Simulation summary

HZO (#7), oxygen divacancy, long-range-ordered alloy by hybrid DFT (HSE06) (remark: shallow levels aren't counted) => highest stable charge 4 e, lowest stable charge -4 e